Simulation summary

We ran r2SCAN on Br at the bcc Mo Σ5 (210)[001] symmetric tilt GB (most compressed Mo substitutional site, solute coverage 1/0.89 nm⁻²) (remark: this method missed its lab check) and found that its segregation energy ΔE<sub>seg</sub> from a bulk Mo substitutional site (negative if bound) is -0.68 eV.